Calculated properties

| Compound | Space group | Method | Real part of the relative permittivity at 633 nm | ε2 at 633 nm |
|---|---|---|---|---|
| Sr2CuGa7 | P-4m2, no. 115 | DFT-r2SCAN | 3.5 | 27 |
| TaPt2Zn | P4/mmm, no. 123 | DFT-r2SCAN | -2.0 | 22 |